Simulation summary

Formula  Functional  Remark  Thermochemical threshold at 0 K [eV]
gas-phase dissociative electron attachment e⁻ + IrCp(NMe3) → Ir(NMe3)⁻ (as loosely held pieces) + Cp  PBE0-D3(BJ)//ωB97X-D3(BJ)  not checked against measurements  2.96
dissociative ionization of gaseous W(CO)3(N2) to W(CO)2(N2)⁺ + CO + 2e⁻ by electron impact  B2GP-PLYP-D3(BJ)//ωB97X-D3(BJ)  not checked against measurements  10.44
gas-phase dissociative ionization e⁻ + Zr(OMe)3(SMe) → Zr(OMe)2(SMe) + OCH3⁺ (rearranged) + 2 e⁻  B2GP-PLYP-D3(BJ)//ωB97X-D3(BJ)  not checked against measurements  12.18
gas-phase DEA reaction CF2Br2 + e⁻ → CFBr2⁻ + F  PBE0-D3(BJ)//ωB97X-D3(BJ)  not checked against measurements  2.52
gas-phase ion-pair formation e⁻ + SiH3(nPr) → SiH2(nPr)⁺ + H⁻ + e⁻  CCSD(T)//ωB97X-D3(BJ)  not checked against measurements  10.16
gas-phase dissociative ionization e⁻ + GeHMe2 → GeHMe⁺ + CH3 + 2 e⁻  B2GP-PLYP-D3(BJ)//ωB97X-D3(BJ)  not checked against measurements  10.43
gas-phase dissociative ionization e⁻ + SiCl4(PMe3) → SiCl4 + PMe3⁺ + 2 e⁻  ωB97M-V//ωB97X-D3(BJ)  not checked against measurements  7.93
gas-phase dissociative ionization e⁻ + RhMe(CO)2 → Rh(CO)2 + CH3⁺ + 2 e⁻  CCSD(T)//ωB97X-D3(BJ)  not checked against measurements  12.16